Computed values

[an optimally tuned hybrid with spin-orbit coupling] GeSiC2 (Pmc21): calculated band gap = 3.26 eV
[DFT (PBEsol)] tetragonal BiSn2In4 (I4/mmm): calculated band gap = 0.00 eV
[hybrid DFT (HSE06)] orthorhombic sulfur dioxide (Aea2): calculated band gap = 4.06 eV
[hybrid DFT (HSE06)] rhombohedral HfMgS3 (R-3): calculated band gap = 2.70 eV
[hybrid DFT (HSE06)] Tm3Lu5O12 (R-3) (remark: 4f levels left out): calculated band gap = 5.40 eV
[hybrid DFT (HSE06)] Rb4Na2PdGe2S8 (P-1): calculated band gap = 2.85 eV
[hybrid DFT (HSE06)] Mo4Te5Se3 (Pm): calculated band gap = 0.00 eV
[hybrid DFT (HSE06)] monoclinic TaAlNa2O5 (Cc): calculated band gap = 4.24 eV
[r2SCANh] triclinic Zn2Mg2Si3As6S (P1): calculated band gap = 2.40 eV
[hybrid DFT (HSE06)] orthorhombic zinc titanium nitride (Pna2_1): calculated band gap = 3.55 eV
[hybrid DFT (HSE06)] monoclinic arsenic pentaselenide (Cc): calculated band gap = 1.50 eV
[HSEsol] orthorhombic SnHf2BaS6 (Pmn2_1): calculated band gap = 1.50 eV